compound & symmetry & method & lowest non-acoustic phonon frequency at Γ using the PBEsol functional (negative values denote imaginary modes) [cm^-1] & GGA-PBEsol frequency of the top Gamma-point phonon excluding the LO shift [cm^-1] & PBEsol frequency of the softest cell-doubling mode (negative values denote imaginary modes) [cm^-1] & most negative phonon frequency (PBEsol, 0 if no imaginary modes) [cm^-1] & PBEsol highest phonon frequency ω$_{max}$ [cm^-1] & PBEsol mean phonon frequency ⟨ω⟩ [cm^-1] \\
\hline
Sc$_{16}$Zn$_{7}$RaO$_{32}$ & P$\bar{4}$3m, No. 215 & PBEsol, harmonic & 70 & 639 & 57 & 0 & 661 & 341 \\